First-principles data

## the aqueous cleavage of the Si-Si bond of Si(OH)-Si under the dimer of a nine-atom cage cut from Si(100) and capped with H (a cluster model of silicon) by F⁻, 3 further explicit waters, etchant at 1 mol/L, associative path
LC-ωPBE-D3(BJ)/SMD//B3LYP-D4 results
remark: this method missed its lab check
activation free energy at 25 °C (largest rise from the reactants or any earlier minimum): 75.2 kJ/mol
log10 of the Eyring rate constant per bond (s⁻¹) at 25 °C and 1 M etchant: -0.4

## hydroxylated m-HfO₂(1̄11) (2.3 terminal OH nm⁻², 2.3 bridging OH nm⁻²), reaction (O)2Hf(C5H5)(NMe2)* + H2O → (O)2Hf(C5H5)(OH)* + HNMe2 (co-reactant's ligand exchange; following O-H* + HfCp(NMe2)3 → O-Hf(C5H5)(NMe2)2* + HNMe2 and then O-H* + O-Hf(C5H5)(NMe2)2* → (O)2Hf(C5H5)(NMe2)* + HNMe2; the grafted Hf is bonded to three O of the surface), A = 1.31 nm² per surface cell
r2SCAN+rVV10 results
Hf-O internuclear distance across the new bond in the optimized product structure: 2.05 Å
H-O internuclear distance across the new bond in the optimized product structure: 0.96 Å

## an extra Cu atom in amorphous Y2Si2O7, mean over cells' lowest sites
r²SCAN results
remark: not checked against measurements; a learned potential made the glass
(+2/+1) thermodynamic transition level above the valence band edge: 1.56 eV
(+1/-1) thermodynamic transition level above the valence band edge: 3.44 eV

## Si(100) (2×1) reconstructed surface with every dimer atom capped by one H, reaction BCl3 → BCl2* + Cl* (opening one of the surface's Si-Si bonds), A = 1.18 nm² per cell
r2SCAN+rVV10 results
remark: not checked against measurements
ΔEr for forming the adsorbed products from the non-interacting reactants, with the surface annealed: -0.18 eV